DFT results

| formula | space group | system | theory | remark | result |
|---|---|---|---|---|---|
| bcc Fe | - | point defect Zn_Fe | PBEsol | the same calculation in RPBE missed its lab check | isotropic principal value of the elastic dipole (positive if it expands the crystal) 1.9 eV |
| MgO | - | point defect Pt_Mg, charge 0, spin 1, about Oh symmetry, nucleus: Pt with 6 O at 2.23 Å, part of the defect and with the most spin | PBEsol on HSE06 geometries | - | net spin on the atom (in its Voronoi cell) 1.241 electrons |
| MgF2(110) slab | - | ligand transfer F* + B(CH3)3 → CH3* + BF(CH3)2, which hands CH3 to a top Mg atom (originally bonded to 5 F), surface unit cell of 1.58 nm² | RPBE//r2SCAN+rVV10 | not checked against measurements | adsorption energy before reaction (negative if bound) 0.23 eV; reaction energy (from the separated reactants to the adsorbed products, before desorption) 2.15 eV; reaction energy (from the separated reactants to the separated products, in the surface's lowest form found) 2.00 eV |
| hydroxylated α-Al2O3(0001), with 15.3 bridging OH per nm² | - | C atom (bonded to 3 H and N; one of 6 alike) of intact adsorbed Al(NMe2)3, coverage 0.73 per nm² | r2SCAN ΔSCF on r2SCAN+rVV10 geometries | its lab check passed, but had no case like this | core-level C 1s binding energy (from the vacuum level of the adsorbate-free surface, calibrated to one measured line) 289.24 eV |
| intermediate in the aqueous cleavage of the In-N bond of In(OH)2(H2O)-NHIn(OH)2(H2O) (a cluster model of InN) by H2O2 (keeping its O-O bond) | - | 3 further explicit waters, etchant at 1 mol/L, a path on which the metal first binds the new group; at this point: with the bond whole and a new group other than water on the metal | ωB97M-V/SMD//B3LYP-D4 | - | In-N Wiberg bond order (bond to the leaving group) 0.40 |
| amorphous 1:1:2 indium-gallium-zinc oxide | - | O atom (bonded to 1 Ga and 3 Zn; 3.07 Å from the defect) at interstitial H (charge -1; as H on metal; nearest metals Zn at 1.7 Å, In at 2.0 Å, In at 2.8 Å, Zn at 3.1 Å and Ga at 3.4 Å) | HSE06 on r2SCAN geometries | such values missed their lab check; a learned potential made the glass; usually not the lowest form at this charge | quadrupole coupling C_Q of ¹⁷O 4.77 MHz |
| Co | P63/mmc | free-standing 1.84 nm thick (11-20) film, 15-monolayer film, J ∥ [0001], 300 K | PBEsol | not checked against measurements; a lower magnetic state may have been missed | ballistic conductance per width (Fermi level shifted by -0.2 eV) 24.6 G₀/nm; ballistic conductance per width (Fermi level shifted by -0.1 eV) 24.6 G₀/nm; ballistic conductance per width (Fermi level shifted by +0.1 eV) 27.4 G₀/nm; ballistic conductance per width (Fermi level shifted by +0.2 eV) 27.9 G₀/nm |
| SiICH3 on a ScSi(010) surface terminated by both Sc and Si atoms (indexed with c < a < b) | - | - | RPBE//rev-vdW-DF2 | the same calculation in rev-vdW-DF2 missed its lab check; some starts fell apart, so it may be short-lived | formation energy (against CH4(g), SiH4(g), HI(g) and H2(g)) 0.63 eV |
| Al(C2H5)3 on Al/Co-terminated CoAl(110) in the presence of preadsorbed cobalt (17.6 × 10¹⁴ atoms/cm²) | - | 0.91 nm² surface supercell | rev-vdW-DF2 | an adsorbed state may be short-lived; it may split as it lands | shortest bond from adsorbate Al to surface Co 2.44 Å; shortest bond from adsorbate C to surface Co 2.11 Å; longest Al-C bond length within the adsorbate 2.24 Å; longest C-C bond length within the adsorbate 1.54 Å |
| baddeleyite-type HfO2 | - | Zr_Hf–Sn_Hf center, charge -1, spin 1/2, about C1 symmetry, nucleus: Hf with 7 O at 2.06 to 2.23 Å, 4.0 Å from the atom with the most spin | HSE06 | this charge is never the stable one; the isotropic part lacks core polarization | isotropic ¹⁷⁷Hf hyperfine coupling a 7.03 MHz; axial ¹⁷⁷Hf hyperfine coupling b (A∥ = a + 2b) 0.79 MHz |
| FeSi-type RuSi | P213 | point defect Ar_i | DD-RSH-CAM | a lower state may be missing; the carriers may be the host's own; a charge may not be stable; a further charge may be stable; this method missed its lab check | highest stable charge 2 e |
| F-covered ZrN(100) at a coverage of 14.3 F atoms/nm², starting from the clean surface | - | removal of one surface atom as NF3(g), surface unit cell of 0.84 nm² | r2SCAN+rVV10 | not checked against measurements; a rebuilt layer, which a real surface needn't reach; an upper bound; the slab may be too thin | removal energy (at the easiest site found, with any ligands taken from the surface) 13.35 eV |
| ordered Hf0.5Zr0.5O2 | Pc | Y_Hf–W_Hf center, polar orthorhombic phase, Hf and Zr in alternate (001) planes, charge -1, spin 1, about C1 symmetry, nucleus: Y with 7 O at 2.16 to 2.35 Å, part of the defect, 3.51 Å from the atom with the most spin | HSE06 | - | net spin on the atom (in its Voronoi cell) 0.002 electrons; net s spin on the atom (in its PAW sphere) 0.001 electrons; net p spin on the atom (in its PAW sphere) 0.001 electrons; net d spin on the atom (in its PAW sphere) 0.001 electrons |
| ZnO | - | point defect Pd_Zn, charge +1, spin 3/2, about C3v symmetry, nucleus: Zn with 4 O at 1.95 to 2.02 Å, 3.24 Å from the atom with the most spin, mean of 3 alike | PBEsol on HSE06 geometries | - | quadrupole coupling eQVzz/h of ⁶⁷Zn 12.2 MHz; net spin on the atom (in its Voronoi cell) 0.009 electrons |
| NH3* + F* → NH2* + HF* on Pt(111) | - | - | r2SCAN+rVV10//rev-vdW-DF2 | not checked against measurements | reaction energy (each species adsorbed separately) 0.14 eV |
| the aqueous cleavage of the Si-N bond of Si(OH)3-N(CH3)SiH3 (a cluster model of SiCN) by OH⁻ | - | 3 further explicit waters, etchant at 1 mol/L, associative path | PBE0-D3(BJ)/SMD//B3LYP-D4 | this method missed its lab check | Gibbs energy of the product complex relative to the separated reactants (25 °C) -47.3 kJ/mol |
| AlN | - | S_N–Li_Al center, charge +1, spin 1, about Cs symmetry, nucleus: S with 3 Al at 2.22 to 2.25 Å and 1 Li at 2.27 Å, part of the defect, 3.03 Å from the atom with the most spin | PBEsol on HSE06 geometries | the isotropic part lacks core polarization | isotropic ³³S hyperfine coupling a 29.2 MHz; axial ³³S hyperfine coupling b (A∥ = a + 2b) 6.38 MHz |
| hydroxylated tetragonal SrTiO3(001), SrO-ended, with 3.3 OH that bridge two Sr and 3.3 lattice OH per nm² | - | etch step *Ti + *OH + HF(g) + HF(g) → *Ti-F + HF(g) + H2O(g) (HF turning OH into H2O, with a second HF as the proton's relay, with its F going to Ti), 1.21 nm² cell | r2SCAN+rVV10 | the surface is metastable, as it has a lower form | zero-point correction to the reaction energy (from the separated reactants to the separated products) 0.00 eV |
| H interstitial in amorphous In-W-O (In:W = 5:1) | - | charge state -1, H forms a hydroxyl on an O with three In neighbours (2.19, 2.27, 2.32 Å), nearest other O 1.67 Å from H | r2SCAN | a learned potential made the glass; this method's wavenumbers just missed their lab check | harmonic O-H stretch wavenumber 3350 cm-1; O-H bond length 0.983 Å; Bader charge of H 0.63 e |
| HfSiO4 | I41/amd | Al on Si's site next to B on Si's site, charge -1, spin 1/2, about Cs symmetry | PBEsol on HSE06 geometries | - | net spin on all the Al atoms 0.00 electrons; net spin on all the B atoms -0.01 electrons; net spin on all the Hf atoms -0.02 electrons; net spin on all the O atoms 1.04 electrons; net spin on all the Si atoms 0.00 electrons |
| (0001) surface of β-Si3N4 with NH2 and NH coverages of 6.0 and 6.0 nm⁻² | - | N atom (in C2H10N3Si; bonded to 2 H and N) of the adsorbed product of the step N-SiH(NMe2)2* + N2H4 → N-SiH(NMe2)(NHNH2)* + HNMe2 (earlier: SiH(NMe2)3 binds at N-H and loses NMe2 as HNMe2), at a coverage of 0.67/nm² | HSE06 ΔSCF on r2SCAN+rVV10 geometries | not checked against measurements; the product may have lower forms | core-level N 1s binding-energy shift (relative to N bonded to 2 H and N in gaseous N2H4) -2.17 eV |
| Mo | Im-3m | Ir on Mo's site | RPBE on r2SCAN geometries | not checked against measurements | solution energy (against bulk Ir) 0.32 eV |
| amorphous 3:2:1 indium-gallium-zinc oxide | - | In atom (bonded to 4 O; to 5 O without the defect; 2.21 Å from the defect) at an O vacancy (charge +2; the missing O was bonded to 1 In, 1 Ga and 1 Zn; nearest metals Ga at 2.1 Å, Zn at 2.1 Å, In at 2.2 Å, Ga at 3.1 Å and Ga at 3.3 Å) | r2SCAN | such values missed their lab check, which had only other elements; a learned potential made the glass; the sign means little, as η is near 1 | quadrupole coupling C_Q of ¹¹⁵In 181 MHz; field-gradient asymmetry η 1 |
| the aqueous cleavage of the Si-Si bond of SiH3-SiH3 (a cluster model of silicon) by HF2⁻ | - | no further explicit waters, etchant at 1 mol/L, associative path | ωB97M-V/C-PCM//B3LYP-D4 | this method missed its lab check; B3LYP-D4 and ωB97M-V disagree, so the saddle may be misplaced; with so few waters the barrier may be far off | Gibbs energy barrier at 25 °C (largest rise from the reactants or any minimum reached first) 71.0 kJ/mol; log10 of the Eyring rate per bond in s⁻¹ (25 °C, 1 mol/L of etchant) 0.4 |